Simulation summary

At the r2SCAN+rVV10 level, a single Ru adatom on a single pseudomorphic layer of Ag on Mo(110) (remark: the clean slab's structure differs between functionals; the added element's arrangement is assumed) shows a d_min(adatom–Ag) at the saddle point of the lowest-energy hopping path of 2.61 angstrom, an adatom z coordinate at the saddle point of the easiest hop, with the clean surface's topmost atom at z = 0 of 2.04 angstrom, a Bader charge at the transition state for the most favourable hop of 0.12 e and a size of the adatom's Hirshfeld spin moment at the activated state of the easiest hop of 2.80 μB.